Simulation summary

SCAN gives Al2BN3 (P3m1) a harmonic mean of the directional hole effective masses of 0.794 mₑ.